DFT results

Task: estimate the r2SCAN+rVV10 result for UKCsS₃ [C2/c, monoclinic].
Answer: volume 33.5 Å³ per atom

Task: estimate the r²SCAN result for FeV₄ [C2/m, monoclinic].
Answer: electrons per atom (filled shells, V 3d) 4.0, band centre from the Fermi level (filled shells, V 3d) -1.64 eV, electrons per atom (filled shells, Fe 3d) 6.8 and band centre from the Fermi level (filled shells, Fe 3d) -2.36 eV

Q: What does r²SCAN give for Al₃PdSr [I4mm, tetragonal]?
A: The states at the Fermi level per eV per atom of its element (Sr 4d) is 0.45, the states at the Fermi level per eV per atom of its element (Pd 4d) is 0.18 and the states at the Fermi level per eV per atom of its element (Al 3p) is 0.37.

Task: estimate the r²SCAN result for wurtzstannite HgCu₂GeS₄.
Answer: electrons per atom (filled shells, Ge 4p) 2.2, electrons per atom (filled shells, S 3p) 4.8 and band centre from the valence band top (filled shells, S 3p) -4.14 eV

Task: estimate the r²SCAN result for Au₃YCa₂ [Cmmm, orthorhombic].
Answer: elastic constant (C11) 105 GPa, elastic constant (C12) 49.4 GPa, elastic constant (C13) 51.0 GPa, elastic constant (C22) 95.4 GPa, elastic constant (C23) 45.9 GPa and elastic constant (C33) 99.0 GPa

Q: What does r²SCAN give for Ga₄Y [P2₁/m, monoclinic]?
A: The mean Bader charge (Y) is 1.62 e and the mean Bader charge (Ga) is -0.40 e.

Task: estimate the r²SCAN result for ZnNaKH₄ [P2₁/m, monoclinic].
Answer: calculated least direct gap 4.88 eV

Task: estimate the r2SCAN+rVV10 result for PdSO4 [Cc].
Answer: gap slope with pressure 28.8 meV/GPa, calculated gap slope with log volume -0.69 eV, calculated least direct gap slope with log volume -0.23 eV and hydrostatic bulk modulus 23.9 GPa

Task: estimate the r2SCAN+U result for Ca2CrWO6 [P-1].
Answer: hole mass (at 4° from the normal to the ac plane) 1.8 m_e, hole mass (at 10° from a) 4.2 m_e and hole mass (at 7° from c) 9.7 m_e

Task: estimate the r²SCAN result for SrPd3Si2 [Imma].
Answer: permittivity at 633 nm (ε1) 4.1 and permittivity at 633 nm (ε2) 11

Task: estimate the r²SCAN result for Sn₄GaCa₂ [I4/mmm, tetragonal].
Answer: states at Fermi level with spin-orbit coupling 0.51 per eV per atom

Q: What does r2SCAN+rVV10 give for BaGeSe₂ [Pmc2₁, orthorhombic]?
A: The electron density of states mass is 0.49 m_e, the effective density of conduction states at 300 K is 8.7e+18 per cm³, the distance to the next conduction band is 0.34 eV, the hole mass is 0.79 m_e, the hole density of states mass is 1.7 m_e and the effective density of valence states at 300 K is 5.5e+19 per cm³.

Q: What does r²SCAN give for TaZn3 [Pm-3m]?
A: The interband ε2 (0.5 eV) is 13, the interband ε2 (0.75 eV) is 18, the interband ε2 (1 eV) is 20, the interband ε2 (1.25 eV) is 18, the interband ε2 (1.5 eV) is 15 and the interband ε2 (2 eV) is 11.

Q: What does r2SCAN+rVV10 give for the 121Sb Mössbauer spectrum of YSb₂ [C2/m, monoclinic]?
A: The mean isomer shift against InSb is -0.43 mm/s.

Task: estimate the r²SCAN result for CrPTe [P2₁3, cubic].
Answer: mean Bader charge (Cr) 1.07 e, mean Bader charge (P) -0.78 e and mean Bader charge (Te) -0.29 e

Q: What does r²SCAN give for Pd6PtSn12 [R-3]?
A: The states at Fermi level with spin-orbit coupling is 0.37 per eV per atom.

Task: estimate the r²SCAN result for Mg3Pt12Sb [P4/mmm].
Answer: states at the Fermi level per eV per atom of its element (Pt 5d) 0.80, states at the Fermi level per eV per atom of its element (Sb 5s) 0.026 and states at the Fermi level per eV per atom of its element (Sb 5p) 0.15

Q: What does r2SCAN+U give for MoVSr₄O₈ [C2/m, monoclinic]?
A: The mean electron mass is 1.40 electron masses.

Task: estimate the r²SCAN result for MnMoNb₂ [Pmma, orthorhombic].
Answer: volume 16.1 Å³ per atom

Task: estimate the r²SCAN result for Cu₂Ca [P6/mmm, hexagonal].
Answer: plasma frequency 6.11 eV, rms Fermi velocity 8.54 ×10⁵ m/s, resistivity times mean free path 11.6 ×10⁻¹⁶ Ω m², lowest plasma frequency 5.00 eV, highest plasma frequency 6.59 eV and resistivity times mean free path along best axis 10.1 ×10⁻¹⁶ Ω m²

Task: estimate the r²SCAN result for ZrPd6Te [P4/mmm].
Answer: energy of formation -0.52 eV per atom

Task: estimate the r²SCAN result for Au₁₀Pd₂Ba [Fmmm, orthorhombic].
Answer: colour CIELAB (L*) 78, colour CIELAB (a*) 2, colour CIELAB (b*) 5 and colour CIELAB (C*) 6

Task: estimate the r2SCAN+rVV10 result for UH₄C₈O₆ [P1̄, triclinic].
Answer: electrons per atom (filled shells, U 6d) 1.7, band centre from the valence band top (filled shells, U 6d) -3.92 eV, electrons per atom (filled shells, U 5f) 2.6, band centre from the valence band top (filled shells, U 5f) -2.05 eV, electrons per atom (filled shells, H 1s) 0.7 and band centre from the valence band top (filled shells, H 1s) -5.11 eV

Q: What does r2SCAN+rVV10 shifted to the HSE06 gap give for SnIn₄S₄ [Pa3̄, cubic]?
A: The direct absorption at 589 nm is 0.00 per μm and the efficiency of an ideal solar cell 0.5 μm thick by direct absorption is 17.8 %.